OFR2 predicts that the (110) surface of PdAuSn (I4mm) (12.5 Å film) has a density of states within about 0.2 eV of the Fermi level of 0.312 states/eV per atom. r²SCAN+rVV10 predicts that a 2D slab of MnSeF (P3m1) (4 monolayers) has a cleavage energy of 0.32 J/m². HSE03 gives a (100)-oriented Sc2MoGa5 surface (I4mm) (15.3 Å slab) a calculated band gap of 0.00 eV. GGA-PBEsol gives a (101)-oriented CsCo2S2 surface (I4/mmm) (10.7 Å slab) a work function of 3.56 eV. HSE06 hybrid DFT gives a (001)-oriented LaPb surface (I41/amd) (16.6 Å slab) a density of states within about 0.2 eV of the Fermi level of 0.607 states/eV per atom. r²SCAN+rVV10 predicts that Cs2CuMnI2Cl4 (Fmmm) has a formation energy of -1.56 eV per atom. HSE06 hybrid DFT gives a (110)-oriented FeCr2Se4 surface (C2/m) (17.0 Å slab) (remark: doubtful: the run may have ended in a false, metastable or unconverged electronic or spin state) a calculated band gap of 0.00 eV. GGA-PBEsol gives Cs2Hg2Br2I3Cl (Pm) a mean electron effective mass of 0.56 electron masses. r2SCAN meta-GGA predicts that LuAlF6 (Fm-3m) has a calculated band gap of 7.52 eV. SOGGA predicts that a (11-20)-oriented RhPtCu2 surface (R3m) (5.3 Å slab) (remark: doubtful: it includes the strain energy of another functional's geometry) has a surface energy of 2.42 J/m². PET-OMAD-S (machine-learned potential) predicts that Ba2SrGa (P4/mmm) has a lowest optical phonon at the zone centre (negative if imaginary) of 49.01 cm⁻¹. GGA-PBEsol gives CuIrS2 (C2/m) a calculated band gap of 0.23 eV. rMS-RPBEl predicts that the (110) surface of MgZrPtPd (F-43m) (9.2 Å film) has a work function of 3.85 eV. MS0 predicts that UWB4 (Cmmm) (remark: doubtful) has a largest spin moment on one atom of 0.724 μB. r2SCAN meta-GGA gives CsMg3CdAs3 (Pmm2) a lattice constant a of 4.472 Å, a lattice constant b of 4.495 Å and a lattice constant c of 10.85 Å. r²SCAN+rVV10 predicts that a sheet of GeSbTe3 (P21/m) (1 layer) has a calculated band gap of 0.00 eV. HSE06 hybrid DFT gives a (100)-oriented In6GaSn2 surface (C2/m) (6.2 Å slab) (remark: doubtful: it includes the strain energy of another functional's geometry) a surface energy of 0.39 J/m². vdW-DF-C09 predicts that a (100)-oriented Sc5SnTe5 surface (C2/m) (6.1 Å slab) has a calculated band gap of 0.00 eV. BEEF-vdW predicts that Mg substituting for Ti in TiCoSi (P-62m) (11.1% Mg) has a reflectance at 589 nm of 55.01 %, a refractive index at 589 nm of 3.388, an extinction coefficient at 589 nm of 3.297, a refractive index at 193 nm of 1.836 and an extinction coefficient at 193 nm of 1.996. GGA-PBEsol predicts that a neutral Pt vacancy (13-fold site) in SrCaPt8B2 (P-31m) (36-atom cell) has a density of states within about 0.4 eV of the Fermi level of 0.477 states/eV per atom. GGA-PBEsol predicts that Hf3Ti2N5 (I4/mmm) has a density of states within about 0.4 eV of the Fermi level of 0.386 states/eV per atom. HISS predicts that bismuth replacing titanium (7-fold site) in Ti5Se4 (I4/m) (Bi doping level: 20%) has a density of states within about 0.4 eV of the Fermi level of 0.317 states/eV per atom. rVV10 predicts that a 2D slab of Hf2TaSe3Te3 (Cm) (1L) has a formation energy of -0.70 eV per atom. r²SCAN+SOC predicts that alpha-molybdenum monoboride has a calculated band gap of 0.00 eV. In the lab, it shows a band gap of 0 eV (α, metallic, no gap).